Computed values

With PBE+D3(BJ), we obtain for monoclinic ZrHfS₂Te₂ [#6] an electronic DOS in a window of about ±0.4 eV centered on the Fermi energy of 0.210 states/eV per atom.
With PBE, we obtain for a neutral niobium-on-ruthenium antisite defect (Nb_Ru) in L12 Ru₃Nb (32 atoms per supercell) an electronic DOS in a window of about ±0.4 eV centered on the Fermi energy of 1.094 states/eV per atom.
Calculations on substitutional chlorine on the sulfur site (Cl_S) (next to 2 Hf and 1 Sn) in a sheet of SnHfS₄ (x_Cl = 4.17%) with PBEsol yield an electronic DOS in a window of about ±0.4 eV centered on the Fermi energy of 0.075 states/eV per atom.
Calculations on orthorhombic WNbS₃Se [#25] with AM05 yield an electronic DOS in a window of about ±0.4 eV centered on the Fermi energy of 0.414 states/eV per atom.
With PBEsol, we obtain for a neutral silver-on-indium antisite defect (Ag_In) in L12 InAg₃ [#221] (32 atoms per supercell) (remark: doubtful: the k-mesh, or the interpolation on it, may be too coarse) an electronic DOS in a window of about ±0.4 eV centered on the Fermi energy of 0.284 states/eV per atom.
Calculations on substitutional oxygen on the carbon site (O_C) in trigonal Si₃C [#156] (1 out of 9) with LAK yield an electronic DOS in a window of about ±0.4 eV centered on the Fermi energy of 0.109 states/eV per atom.
Calculations on substitutional gold on the platinum site (Au_Pt) in L10 PtNi [#123] (1 out of 16) with r2SCAN yield an electronic DOS in a window of about ±0.4 eV centered on the Fermi energy of 1.004 states/eV per atom, a spin polarization around the Fermi energy of -59.09 %, a net spin magnetisation per cell of 19.73 μB and a maximum site-projected spin moment of 0.914 μB.
Calculations on tetragonal Al₈Cu₂PtIr [#89] with PBE yield an electronic DOS in a window of about ±0.4 eV centered on the Fermi energy of 0.393 states/eV per atom and an energy relative to the composition-weighted average of PtCuAl₄ and IrCuAl₄ in their I422 forms of -0.364 meV per atom.
Calculations on a neutral tantalum-on-hafnium antisite defect (Ta_Hf) in rhombohedral TaHfC₂ [#166] (28 atoms per supercell) with PBEsol yield an electronic DOS in a window of about ±0.4 eV centered on the Fermi energy of 0.272 states/eV per atom.
With PBE, we obtain for a neutral zirconium vacancy defect (Vac_Zr) (site 3 of 3) in trigonal Al₆Zr₁₀O [#162] (34 atoms per supercell) an electronic DOS in a window of about ±0.4 eV centered on the Fermi energy of 0.902 states/eV per atom.
Calculations on substitutional zinc on the aluminum site (Zn_Al) in rhombohedral AlBNSb [#160] (x_Zn = 14.3%) with r2SCAN yield an electronic DOS in a window of about ±0.4 eV centered on the Fermi energy of 0.090 states/eV per atom.
Calculations on hexagonal Sn₃Zn₆La₂ [#189] with vdW-DF2 yield an electronic DOS in a window of about ±0.4 eV centered on the Fermi energy of 0.364 states/eV per atom.
Calculations on substitutional gold on the platinum site (Au_Pt) (next to 3 Ge, 4 Pd and 3 Si) in monoclinic Pd₂Pt₂GeSi₃ [#6] (x_Au = 12.5%) with AM05 yield an electronic DOS in a window of about ±0.4 eV centered on the Fermi energy of 0.285 states/eV per atom.
With PBE, we obtain for monoclinic V₂NbTa₃AsP₅ [#8] an electronic DOS in a window of about ±0.4 eV centered on the Fermi energy of 0.309 states/eV per atom.
Calculations on D022 Al₃V with LDA yield an electronic DOS in a window of about ±0.4 eV centered on the Fermi energy of 0.297 states/eV per atom.
Calculations on a neutral germanium vacancy defect (Vac_Ge) in cubic ZnNi₂Ge [#225] (32 atoms per supercell) with r2SCAN yield an electronic DOS in a window of about ±0.4 eV centered on the Fermi energy of 0.493 states/eV per atom.
Calculations on a neutral sulfur vacancy defect (Vac_S) (4-fold site) in rhombohedral Mo₆BaS₈ [#148] (30 atoms per supercell) with BLYP (remark: doubtful: the cells may differ in a second way, such as a distortion that only some of them made, so their differences needn't come from the stated change) yield an electronic DOS in a window of about ±0.4 eV centered on the Fermi energy of 0.429 states/eV per atom.
With PBE, we obtain for tetragonal AlNiRuTi [#99] an electronic DOS in a window of about ±0.4 eV centered on the Fermi energy of 0.461 states/eV per atom.
Calculations on a neutral iron-on-nickel antisite defect (Fe_Ni) in orthorhombic NiFeB₂ [#38] (24 atoms per supercell) with PBEsol yield an electronic DOS in a window of about ±0.4 eV centered on the Fermi energy of 0.474 states/eV per atom, a spin polarization around the Fermi energy of -10.95 %, a net spin magnetisation per cell of 4.414 μB and a maximum site-projected spin moment of 0.865 μB.
With PBE, we obtain for substitutional phosphorus on the sulfur site (P_S) (site 4 of 4) in hexagonal Mo₃TaS₈ [#187] (1 out of 24) an electronic DOS in a window of about ±0.4 eV centered on the Fermi energy of 0.248 states/eV per atom.
Calculations on orthorhombic BiAuPb₃Ag₃ [#25] with revPBE yield an electronic DOS in a window of about ±0.4 eV centered on the Fermi energy of 0.374 states/eV per atom.
Calculations on cubic AlAgRhRu [#216] with r2SCAN yield an electronic DOS in a window of about ±0.4 eV centered on the Fermi energy of 1.031 states/eV per atom.
Calculations on AuGa [C2] with r2SCAN (remark: doubtful: the k-mesh, or the interpolation on it, may be too coarse) yield an electronic DOS in a window of about ±0.4 eV centered on the Fermi energy of 0.241 states/eV per atom.
With r2SCAN+rVV10, we obtain for substitutional phosphorus on the boron site (P_B) in alpha-WB (x_P = 25%) an electronic DOS in a window of about ±0.4 eV centered on the Fermi energy of 0.413 states/eV per atom.
Calculations on GeSi4C [P3m1] (under -2% of biaxial strain in the (0001) plane (on the ordered crystal's own axes)) with PBE yield an electronic DOS in a window of about ±0.4 eV centered on the Fermi energy of 0.146 states/eV per atom.
Calculations on a neutral N vacancy in HfZrCN [R3m] (28-atom cell) with PBE (remark: doubtful: the average over energy may be far from the value at the Fermi level itself, and can even change the other way) yield an electronic DOS in a window of about ±0.4 eV centered on the Fermi energy of 0.227 states/eV per atom.
With PBEsol, we obtain for a neutral silicon vacancy defect (Vac_Si) in orthorhombic AlYSi [#63] (36 atoms per supercell) an electronic DOS in a window of about ±0.4 eV centered on the Fermi energy of 0.340 states/eV per atom.
Calculations on NbAl12 [Im-3] with RPBE yield an electronic DOS in a window of about ±0.4 eV centered on the Fermi energy of 0.463 states/eV per atom.
Calculations on PtSeTe [P3m1] with PBE (remark: doubtful) yield an electronic DOS in a window of about ±0.4 eV centered on the Fermi energy of 0.319 states/eV per atom.
Calculations on substitutional phosphorus on the oxygen site (P_O) in infinite-layer FeSrO₂ [#123] (x_P = 12.5%) with LDA yield an electronic DOS in a window of about ±0.4 eV centered on the Fermi energy of 0.597 states/eV per atom, a spin polarization around the Fermi energy of -41.73 %, a net spin magnetisation per cell of 12.71 μB and a maximum site-projected spin moment of 3.018 μB.
Calculations on a neutral silicon vacancy defect (Vac_Si) (site 1 of 2) in trigonal MoSiC₂ [#156] (32 atoms per supercell) with rev-vdW-DF2 yield an electronic DOS in a window of about ±0.4 eV centered on the Fermi energy of 0.464 states/eV per atom.
Calculations on Ni substituting for Pd in EuPd2 [Fd-3m] (25% Ni) with PBEsol (remark: doubtful) yield an electronic DOS in a window of about ±0.4 eV centered on the Fermi energy of 1.517 states/eV per atom and a spin polarization around the Fermi energy of 68.94 %.